Calculated properties

compound	symmetry	case	theory	remark	formation enthalpy [eV]
SrZn₂InGa	I4mm, tetragonal	neutral antisite zinc on the strontium sublattice, 25-atom supercell, referenced to the pure elements	r2SCAN+SOC	doubtful: it includes the strain energy of another functional's geometry	3.15
CaNi4Al8	C2/m	neutral Al vacancy (10-fold site), 26-atom cell, from the pure elements	DFT-PBEsol	-	2.16